1. α-cristobalite SiO2(101) with 4.9 single silanols per nm², band of the bend of OH bonded to Hf and Si (one mode per cell) at the reacting site after the step O-H* + Hf(NEtMe)4 → O-Hf(NEtMe)3* + HNEtMe, 1.6 nm² cell: r2SCAN+rVV10 (remark: such values missed their lab check in r2SCAN+rVV10; the product may have lower forms) band position (harmonic approximation) 920 cm-1
2. cluster of 5 ruthenium atoms on a bare (101̄0)-oriented wurtzite ZnO substrate, most favorable lying-down configuration: r2SCAN+rVV10 (remark: the flat form isn't level) shortest Ru-Ru distance in the cluster 2.23 angstrom, d_min to surface O 1.89 angstrom, Bader charge transfer from the cluster to the support (positive when the cluster loses electrons) 0.55 e, total Hirshfeld spin moment of the cluster 0.0 μ_B, cluster adhesion energy referenced to the unrelaxed gas-phase cluster in its supported shape (positive means bound) 7.10 eV
3. single Ni atom on freestanding 1H-WS₂ monolayer with two adjacent S vacancies in the top S layer: HSE06+rVV10 on r2SCAN+rVV10 geometries (remark: not checked against measurements) activation energy for passing through the sheet from above, starting from the landing site 4.18 eV, penetration barrier from below, relative to the landing site 2.83 eV
4. C-doped m-HfO₂ (P21/c), 3.12 cat% C, zero stress, one Hf₃₁CO₆₄ special quasirandom structure (SQS): r2SCAN+rVV10 (remark: not checked against measurements) Hill average of the bulk modulus, KH 203 GPa, GH 99 GPa
5. bare Ru(0001), surface Ru atom (bonded to H and 9 Ru; level with the adsorbate-free surface's top heavy atom; one of 4 alike) beside reacted SiH3Cl (split into ClSi (on Ru) and 3 × H (on Ru)), coverage 0.99 per nm²: PBEsol ΔSCF on r2SCAN+rVV10 geometries (remark: its lab check passed, but had no case like this; other products may be lower) ruthenium 3d5/2 electron binding energy below the Fermi level after calibration against a single experimental peak 279.70 eV, ΔBE(Ru 3d5/2) vs. the substrate peak -0.29 eV
6. a free-standing (101) film of 4 cation layers cut from tetragonal (P42/nmc) HfO2, indexed on a 3.6 × 3.6 × 5.2 Å cell, bare: LDA on r2SCAN+rVV10 geometries (remark: not checked against measurements) γ_surf (mean of both faces) 1.5 J/m2, excess energy over the monoclinic bulk crystal (space group P21/c) 628.5 meV per cation, energy of the parent bulk crystal relative to the bulk monoclinic (P21/c) phase 114.6 meV per cation, magnitude of the vacuum-level step across the film 0.00 eV
7. a-InZnO (In:Zn = 5:1), O atom (bonded to 2 In and 2 Zn at 1.89 to 2.28 Å), defect-free quenched configuration #1: HSE06 on r2SCAN geometries (remark: such values missed their lab check; a learned potential made the glass) oxygen-17 quadrupolar coupling C_Q -2.40 MHz
8. an isolated pair of neutral As and Tc atoms, lowest electronic state found, relative to the separate atoms: scalar-relativistic Hartree-Fock (remark: not checked against measurements) interaction energy at a separation of 2.2 Å 0.368 eV
9. ScF₃(100) surface at its five-coordinated site, ligand transfer F* + HCl → Cl* + HF, which hands Cl to a top Sc atom (originally bonded to 5 F), surface area of 1.62 nm² per cell: ωB97M-V//r2SCAN+rVV10 (remark: r2SCAN+rVV10 missed its lab check on barriers; a barrierless path may exist; a higher saddle may lie on the way; a lower path may exist; the saddle covers only a later part of the step; the saddle may be that of another motion) ETS − EIS 0.59 eV, relative energy of the transition state, with the separated reactants as zero -0.31 eV, highest overall barrier between any state and a later state, with the desorption step counted 0.88 eV
10. Si(CH₃)₃(OC(CF₃)(CHC(CF₃)(O))) on Cu(111): r2SCAN+rVV10//rev-vdW-DF2 (remark: the same calculation in rev-vdW-DF2 missed its lab check) Ead (negative = bound) -1.55 eV, formation energy relative to CH₄(g), SiH₄(g), H₂O(g), HF(g) and H₂(g) 9.16 eV
11. process OsOF₄(g) + e⁻ → OsOF₃(g) + F⁺(g) + 2e⁻: ωB97M-V//ωB97X-D3(BJ) (remark: not checked against measurements) 0 K thermochemical threshold energy 21.08 eV
12. niobium monophosphide (I4₁md), unsupported Ø 0.93 nm nanowire with [110] axial orientation, made, Nb₁₀P₁₀ per period, 20 atoms in total: RPBE on rescaled r2SCAN geometries (remark: partly reconstructed from the ideal cut; functionals differ widely on its moments) largest local magnetic moment on any atom 0.00 μ_B
13. Y–Au pair (neutral atoms, isolated), lowest electronic state found, relative to the separated-atom limit: scalar-relativistic LDA (remark: not checked against measurements) interaction energy at a separation of 0.35 Å 10381.0 eV, interaction energy at a separation of 0.4 Å 7147.3 eV, interaction energy at a separation of 0.45 Å 5009.6 eV, interaction energy at a separation of 0.5 Å 3553.7 eV, interaction energy at a separation of 0.6 Å 1918.1 eV, interaction energy at a separation of 0.7 Å 1114.9 eV
14. Rh (Fm-3m), S migration by the interstitial mechanism: r2SCAN+rVV10 on rescaled r2SCAN geometries (remark: not checked against measurements; the small cell strains the saddle, raising its energy) activation barrier for 3D migration neglecting zero-point vibrational energy 1.88 eV, 3D diffusion barrier with r2SCAN zero-point correction 1.86 eV
15. elemental silicon, Al in an interstitial position (Alᵢ), charge +2, spin 1/2, about Td symmetry, nucleus: Si with 4 Si at 2.35 to 2.36 Å, 8.18 Å from the atom with the most spin, mean of 12 alike: HSE (remark: the isotropic part lacks core polarization) ²⁹Si isotropic hyperfine coupling constant -2.46 MHz, axial component b of the ²⁹Si hyperfine tensor (A∥ = a + 2b) -0.15 MHz
16. Co–Sr pair (neutral atoms, isolated), lowest electronic state found, relative to the separated-atom limit: scalar-relativistic ωB97M-V (remark: not checked against measurements) interaction energy at a separation of 0.25 Å 10458.6 eV, interaction energy at a separation of 0.3 Å 6892.7 eV, interaction energy at a separation of 0.35 Å 4565.7 eV, interaction energy at a separation of 0.4 Å 3160.1 eV, interaction energy at a separation of 0.45 Å 2271.2 eV, interaction energy at a separation of 0.5 Å 1659.5 eV
17. N–Pb pair (neutral atoms, isolated), head-on impact, CM-frame energies, lowest electronic state obtained: scalar-relativistic CCSD(T) (remark: not checked against measurements; lacks spin-orbit coupling, which matters here) closest-approach distance at 1 eV 1.578 angstrom, closest-approach distance at 3 eV 1.508 angstrom, closest-approach distance at 10 eV 1.365 angstrom, closest-approach distance at 30 eV 1.176 angstrom, closest-approach distance at 100 eV 0.928 angstrom, closest-approach distance at 300 eV 0.702 angstrom
18. the gas-phase dissociative electron attachment e⁻ + ZrCl(NH2)3 → Zr(NH2)3⁻ + Cl: r2SCAN-D4//ωB97X-D3(BJ) (remark: not checked against measurements) 0 K thermochemical threshold energy 5.22 eV
19. clean Mo(110), full inhibitor layer of ethanethiol (bound by EtSH → C2H5S* + ½ H2), inhibitor coverage 5.9 nm⁻² (molecules), 1.54 nm² cell: r2SCAN+rVV10 mean interatomic distance of the S-Mo bonds to the surface 2.49 angstrom, average Bader charge on each molecule's largest adsorbed fragment -0.62 e, shift in the slab cell's dipole moment on inhibitor coverage, relative to the uninhibited surface (positive end towards vacuum counted as positive) 1.80 e Å
20. indium monophosphide (F4̄3m), slip by 1/2[11̄0] on the (111) plane, on the shuffle plane, 3% out-of-plane stretch, constant-stress work term included: LDA on r2SCAN geometries (remark: not checked against measurements) γus (normal and lateral relaxation) 878 mJ/m²
21. Si-terminated TiSi(210) (lattice constants b < c < a) with adsorbed CH₃CH₂CH₃: detailed balance with unit sticking on r2SCAN+rVV10//rev-vdW-DF2 (remark: the same calculation in rev-vdW-DF2 missed its lab check on binding energies) log₁₀ of the desorption rate coefficient in s⁻¹ at 200 °C 11.0, log₁₀ of the desorption rate coefficient in s⁻¹ at 300 °C 11.7, log₁₀ of the desorption rate coefficient in s⁻¹ at 400 °C 12.2
22. amorphous multicomponent oxide with In, Ga and Zn cations in a mole ratio of 2:1:1, O atom (bonded to 2 Ga and 1 Zn; 3.07 Å from the defect) at an O vacancy holding one H (charge -1; as H on metal; the missing O was bonded to 2 In and 1 Ga; nearest metals Ga at 1.5 Å, In at 1.7 Å, In at 2.3 Å, Ga at 3.8 Å and In at 3.9 Å): LAK on r2SCAN geometries (remark: such values missed their lab check; a learned potential made the glass; metals trap two of the electrons, and in HSE06 such forms are almost never as stable as charge +1; the sign means little, as η is near 1) oxygen-17 quadrupolar coupling C_Q 4.48 MHz
23. the reaction CH3C(CH2)N* → CH3CCH2* + N* on Al-terminated θ-CuAl2(001): r2SCAN+rVV10//rev-vdW-DF2 (remark: not checked against measurements) ΔrE for separately adsorbed species -0.37 eV
24. peroxide O-O bond arising from self-trapping of holes (net charge +2) in amorphous In-Ga-Zn-O with [In]:[Ga]:[Zn] = 3:1:2, within a few Å of a VBM O site (initial bond lengths: O–Zn 1.96 Å, O–In 2.05 and 2.07 Å), EF = E_CBM, vs. defect-free film: HSE (remark: a learned potential made the glass; not checked against measurements, and a related check on crystals missed; one site in one model) E^f (q = +2) 2.74 eV
25. titanium disilicide (Fddd), iron on the titanium sublattice at the (001) stacking fault, R = 1/4[110], b < a < c setting: RPBE on r2SCAN geometries (remark: not checked against measurements; this method finds another magnetic state) ΔE_seg (site adjacent to the fault plane, nearest position, negative = segregation favored) -0.076 eV, segregation energy at the lowest-energy site near the fault (negative = bound) -0.110 eV
26. dissociative attachment of an electron to an isolated TaCl₅(thf) molecule to give TaCl₄(thf) and an atomic chlorine anion, thf: tetrahydrofuran: B2GP-PLYP-D3(BJ)//ωB97X-D3(BJ) (remark: not checked against measurements) 0 K thermochemical threshold energy 0.31 eV
27. HfCl₄ on θ-TaN(0001), clean Ta-terminated slab, associative (non-dissociative) adsorption at 1.12 nm⁻²: RPA@PBEsol//r2SCAN+rVV10 (remark: not checked against measurements; partly dissociated, with a bond stretched by over 18%; the surface is metastable, as it has a lower form; at best metastable, as a reacted form is lower in r2SCAN+rVV10) energy of adsorption, negative when adsorption is favorable -3.23 eV
28. amorphous InGaZnO4 of low density (5.24 g/cm³), Zn atom (neighbours O at 1.88, 1.88 and 2.07 Å; H at 1.64 Å; nearest metal Zn at 2.78 Å; 1.64 Å from the defect) at an O vacancy holding two H (charge +1; as two H on metals; the missing O was bonded to 2 Ga and 2 Zn; nearest metals Ga at 1.8 Å, Zn at 2.1 Å, Ga at 2.7 Å, Zn at 3.0 Å and Zn at 3.6 Å): r²SCAN (remark: a learned potential made the glass; the structure isn't a minimum in HSE06; the isotropic part lacks core polarization; this form is never the stable one in HSE06) contact hyperfine coupling to the Zn-67 nucleus -50.9 MHz, principal value of A(⁶⁷Zn) with the smallest magnitude -22.0 MHz, intermediate-magnitude ⁶⁷Zn A-tensor principal component -55.5 MHz, largest-magnitude principal value of the ⁶⁷Zn hyperfine tensor -75.1 MHz
29. YRh4B4 (P42/nmc), r2SCAN structure: HSE06 + Boltzmann transport with a constant mean free path (remark: the same calculation in r2SCAN missed its lab check) single-band carrier concentration at 295 K from the absolute value of the mean RH 4.06 ×10²² cm⁻³, Hall mobility per nm of mean free path at 295 K 1.10 cm²/(V s)
30. rutile tin(IV) oxide (P4₂/mnm), substitutional Li impurity at the Sn site (Li_Sn), charge -3, defect conc. 1E20 cm-3, w/o free-carrier scattering: HSE06 (partly with r2SCAN force constants) + T-matrix and Boltzmann transport (remark: the same calculation in r2SCAN missed its lab check on dopants that give free carriers; the defect's scattering is probably a little low) lattice thermal conductivity perpendicular to the c axis at 300 K 27.3 W/(m K), lattice thermal conductivity along the c axis at 300 K 37.3 W/(m K)
31. ZB AlN containing 25% yttrium (cation basis), zero stress, one Al₃₆Y₁₂N₄₈ special quasirandom structure (SQS): GGA-PBEsol (remark: not checked against measurements) relative energy with respect to the wurtzite phase 140.1 meV per formula unit
32. amorphous In-Ga-Zn oxide (In:Ga:Zn = 1:1:4), O atom (bonded to 1 In, 1 Ga and 2 Zn; 2.83 Å from the defect) at interstitial H (charge +1; as a hydroxyl; nearest metals Zn at 2.5 Å, Zn at 2.5 Å, In at 2.6 Å, Zn at 2.7 Å and In at 2.7 Å): r²SCAN (remark: not checked against measurements; a learned potential made the glass; includes a lasting rearrangement of the glass; without the cell's charged background, about 0.2 eV higher per unit of positive charge; with the core hole its sign may differ) initial-state oxygen 1s core-electron binding energy minus its mean value in the film without defects 0.15 eV, initial-state O 1s core-level binding energy shift relative to the same atom in the defect-free structure 0.22 eV